First-principles data

formula & symmetry & theory & remark & AlN–AlP mixing energy (F$\bar{4}$3m endmembers as reference) [meV/atom] \\
\hline
tetragonal Al$_2$PN & P$\bar{4}$m2 & PBE & doubtful: it includes the strain energy of another functional's geometry & 281.9 \\